Cr at the Σ3 (112)[1-10] symmetric tilt grain boundary in fcc Rh, substituting for Rh 3.6 Å from the boundary plane, one solute atom per 0.71 nm² by r²SCAN (remark: this method missed its lab check) → impurity segregation energy with respect to the substitutional position in bulk Rh (negative = attractive) 0.03 eV